DFT results

| Crystal | Symmetry | Theory | Electron-phonon resistivity at 300 K [uOhm cm] |
|---|---|---|---|
| tungsten vanadium nitride WVN | P3m1, no. 156 | DFT (r2SCAN) | 27.0 |